| compound | system | method | remark | result |
|---|---|---|---|---|
| H2 molecule at an interstitial site in amorphous InGaZnO with an In:Ga:Zn ratio of 4:2:3 | averaged over sites lining the voids | DD-PBE0 + transition-state theory with r²SCAN prefactors | a learned potential made the glass; not checked against measurements | log10 rate constant (s⁻¹) for the lowest-barrier conversion of H2 into one metal-bound H and a hydroxyl, q = 0, T = 100 °C 7.0; log10 rate constant (s⁻¹) for the lowest-barrier conversion of H2 into one metal-bound H and a hydroxyl, q = 0, T = 250 °C 8.5; log10 rate constant (s⁻¹) for the lowest-barrier conversion of H2 into one metal-bound H and a hydroxyl, q = 0, T = 400 °C 9.4 |
| an O vacancy holding one H in amorphous In-Ga oxide (In:Ga = 1:2) | mean over sites | HISS + transition-state theory with r²SCAN prefactors | a learned potential made the glass; not checked against measurements | base-10 logarithm of the transition-state-theory rate (per second) of the lowest-barrier H hop between metal neighbors, q = +1, 100 °C -7.4; base-10 logarithm of the transition-state-theory rate (per second) of the lowest-barrier H hop between metal neighbors, q = +1, 250 °C -1.5; base-10 logarithm of the transition-state-theory rate (per second) of the lowest-barrier H hop between metal neighbors, q = +1, 400 °C 1.8 |
| V_O+2H complex in a-InGaZnO (In:Ga:Zn = 3:1:1) | per-site values, averaged | HSE06 + transition-state theory with r²SCAN prefactors | a learned potential made the glass; not checked against measurements | common logarithm of the lowest-barrier rate per second for one of two metal-bound H moving to form a hydroxyl, the other H staying on metal, q = 0, 100 °C -3.2; common logarithm of the lowest-barrier rate per second for one of two metal-bound H moving to form a hydroxyl, the other H staying on metal, q = 0, 250 °C 1.6; common logarithm of the lowest-barrier rate per second for one of two metal-bound H moving to form a hydroxyl, the other H staying on metal, q = 0, 400 °C 4.3 |
| H2 molecule at an interstitial site in amorphous InGaZnO with an In:Ga:Zn ratio of 2:1:2 | averaged over sites lining the voids | HSE06 + transition-state theory with r²SCAN prefactors | a learned potential made the glass; not checked against measurements | log10(Γ/s⁻¹) for H2 site-to-site hopping via the lowest barrier, q = 0, T = 100 °C 2.4; log10(Γ/s⁻¹) for H2 site-to-site hopping via the lowest barrier, q = 0, T = 250 °C 5.3; log10(Γ/s⁻¹) for H2 site-to-site hopping via the lowest barrier, q = 0, T = 400 °C 6.9 |